Calculated properties

Task: estimate the RPBE//r2SCAN+rVV10 result for the reaction N-H* + As(NMe2)3 → N-As(NMe2)2* + HNMe2 (first ligand exchange) on β-Si₃N₄(0001) with NH₂ at 6.0 × 10¹⁴ cm⁻² and NH at 6.0 × 10¹⁴ cm⁻² (in-plane supercell area of 1.50 nm²) (remark: r2SCAN+rVV10 missed its lab check on barriers).
Answer: forward barrier from the adsorbed state 1.49 eV, transition state energy ETS referenced to the non-interacting reactants 2.00 eV and reverse barrier height measured from the adsorbed product state -0.02 eV

Task: estimate the DFT (r2SCAN) result for Co (Fm-3m) (in tension along [100], other stresses relaxed) (remark: the same calculation in PBEsol missed its lab check; in PBEsol an instability sets in before the peak).
Answer: theoretical tensile strength, taken at the first true-stress peak 38.4 GPa

Q: What does PBEsol ΔSCF on r2SCAN+rVV10 geometries give for a C atom (bonded to H and 2 C; C-C 1.38 to 1.39 Å; one of 2 alike) of intact adsorbed pyridine on bare a-Al₂O₃ (surface concentration Γ = 0.90 nm⁻²) (remark: one small patch, and a learned potential made the glass; a bond of the surface opens; less sure, as electrons probably drifted into a level that the hole pulls down)?
A: The C 1s BE (vs. E_vac of the adsorbate-free surface, one-point calibration to experiment) is 291.98 eV.

Q: What does HSE06+D3(BJ)//r2SCAN+rVV10 give for an isolated gold atom adsorbed on pristine monoclinic HfO₂(1̄11) (remark: the same calculation in r2SCAN+rVV10 missed its lab check on metal adatoms)?
A: The energy of adsorption from the free atom (negative for stable adsorption) is -1.176 eV.

Q: What does RPBE//rev-vdW-DF2 give for an adlayer of hfac on Ir(100) (1.86 nm² cell, hfac: hexafluoroacetylacetonate) (remark: not checked against measurements)?
A: The ⟨ΔEf⟩ per adsorbate at 0.5 nm⁻² vs. H₂O(g), CH₄(g), HF(g), H₂(g) is 11.25 eV, the ⟨ΔEf⟩ per adsorbate at 1.1 nm⁻² vs. H₂O(g), CH₄(g), HF(g), H₂(g) is 11.27 eV, the ⟨ΔEf⟩ per adsorbate at 1.6 nm⁻² vs. H₂O(g), CH₄(g), HF(g), H₂(g) is 11.35 eV, the ⟨ΔEf⟩ per adsorbate at 2.1 nm⁻² vs. H₂O(g), CH₄(g), HF(g), H₂(g) is 11.73 eV and the ⟨ΔEf⟩ per adsorbate at 2.7 nm⁻² vs. H₂O(g), CH₄(g), HF(g), H₂(g) is 12.10 eV.

Q: What does r2SCAN on r2SCAN+rVV10 geometries give for a C atom (in C2H6Al; bonded to 3 H and Al) of the adsorbed product of the step AlMe3 → AlMe2* + Me* on clean (101̄0) surface of wurtzite ZnO (surface concentration Γ = 0.75 nm⁻²) (remark: the product may have lower forms)?
A: The net Bader charge of the carbon atom in the ground state is -0.69 e, the final-state Bader charge of C, including the core-hole charge is -1.36 e and the screening electrons gained by the adsorbate with the core hole (Bader count, which overstates charge transfer) is 0.13.

Task: estimate the PBE0-D3(BJ) on r2SCAN+rVV10 geometries result for the reaction Zr-O + NH3 → Zr-NH2 + H-O of one molecule with one Zr-O bond in Zr₂Al₂O₇ (amorphous) (one site picked for a low TS, d(Zr–O) = 2.17 Å, CN(attacked Zr) = 7 O, CN(leaving O) = 1 Al + 2 Zr, angles to the bond at O = 99°, 138°) (remark: not checked against measurements; a learned potential made the glass; the search is unsure in glasses with a metal).
Answer: energy of the unreacted molecule adjacent to the bond vs. the isolated molecule and guest-free glass -0.33 eV

Q: What does DFT (r2SCAN) give for an O atom (bonded to 3 In at 2.07 to 2.10 Å) in a-InGaZnO (In:Ga:Zn = 3:1:1) (melt-quench model no. 5, without defects) (remark: such values missed their lab check; a learned potential made the glass)?
A: The ¹⁷O quadrupole coupling constant (C_Q) is 3.91 MHz and the EFG asymmetry parameter η is 0.50.

Task: estimate the r2SCAN+rVV10//rev-vdW-DF2 result for the surface reaction Pt(CH₃)F₅(ads) + H(ads) → PtF₅(ads) + CH₄(ads) on Pt(111) (remark: this method puts whole depositions too far uphill).
Answer: ΔE_rxn (species adsorbed separately) 0.29 eV

Q: What does DFT (r2SCAN) give for a complex of one oxygen vacancy and 2 hydrogen atoms near the interface of Si₄O₅N₂ on Si(001) (depth in Si = 0.6 Å, relative to interface 2) (remark: one site in one model; a metastable level in HSE06; the same calculation in HSE06 missed its lab check)?
A: The energy of the +2/+1 charge transition level above the valence-band maximum of silicon is 0.27 eV.

Q: What does HSE06 on r2SCAN+rVV10 geometries give for a freestanding Hf₀.₅Zr₀.₅O₂ membrane with (011) faces and 8 cation layers, derived from the polar oIII polymorph (Pca2_1) (polar axis [001], Hf planes alternating with Zr planes, NH-for-O substitution at a coverage of 3 per 37 Å² on each surface) (remark: not checked against measurements; the bare film is only metastable; it may have no barrier to the lower form; sensitive to the arrangement of H; only metastable)?
A: The ionization energy shift with respect to the bare film (referenced to the bulk band edge, average of both faces) is -0.99 eV.

Task: estimate the rev-vdW-DF2//r2SCAN+rVV10 result for the reaction 1/2 O2(g) → O(surface) on reconstructed clean C54-TiSi₂(001) after adsorption of 11.5 O per nm² (surface area of 1.57 nm² per cell) (remark: not checked against measurements; a rebuilt layer, which a real surface needn't reach; r2SCAN+rVV10's magnetism here may be an artefact).
Answer: ΔEr averaged over coverage from 0 to this value -4.04 eV and coverage-averaged reaction energy, 7.7 nm⁻² → this coverage -4.01 eV

Q: What does HSE06 on r2SCAN geometries give for an O atom (bonded to 4 In; 3.48 Å from the defect) at interstitial H (charge +1; as a hydroxyl; nearest metals In at 2.6 Å, In at 2.6 Å, In at 2.6 Å, In at 2.7 Å and In at 2.8 Å) in a-In₂O₃ (remark: such values missed their lab check; a learned potential made the glass)?
A: The ¹⁷O quadrupole coupling constant (C_Q) is 3.39 MHz.

Task: estimate the DFT (r2SCAN) result for a C dangling bond (backed by three Si) with added F near the interface of SiO2 on the polar faces of 4H-SiC (model 2) (1.0 Å into the 4H-SiC from interface 2, the C face, (000-1), of 4H-SiC against SiO2) (remark: one site in one model; the site was built around H, so may be tight; a lower structure may be missing; not checked against measurements).
Answer: energy released on binding a free F atom, with the defect in charge state 0 both before and after 3.55 eV, energy released on capture of an isolated fluorine atom from vacuum (EF − EV = 0 in 4H-SiC) 3.55 eV, F binding energy relative to the gas-phase atom (positive when bound, EF midway between the VBM and CBM of 4H-SiC) 3.47 eV and energy cost of removing the bound F as a free atom with EF at the conduction band edge of 4H-SiC 2.16 eV

Q: What does hybrid DFT (HSE06) give for a vacant In site near the interface of Al₂O₃ with In-terminated InP(001) (6.5 Å from interface 1 toward the InP bulk, top cation-terminated (001) InP/Al₂O₃ boundary, bonds to 4 P) (remark: one site in one model; the defect moves or rebonds away from this site; this method missed its lab check)?
A: The A_iso(115In) of the atom with the highest spin population, q = 0 is 2844.8 MHz.

Task: estimate the unimolecular rate theory on ωB97M-V//PBE0-D3(BJ) result for gaseous NbCp(CO)4 (10 Pa in 100 Pa of N2) (remark: this method missed its lab check on main-group rates; the fastest channel needs a change of spin, so may be far slower; unsure, as CCSD(T) disagrees; a ground state's spin is unsure).
Answer: log10(k_max / s⁻¹) for total one-step unimolecular decomposition at 100 °C, with k_max an upper bound -3.3, log10(k_max / s⁻¹) for total one-step unimolecular decomposition at 200 °C, with k_max an upper bound 1.4, log10(k_max / s⁻¹) for total one-step unimolecular decomposition at 300 °C, with k_max an upper bound 4.4 and minimum possible temperature for the overall single-step unimolecular decomposition rate to reach 0.01 s⁻¹ 125 °C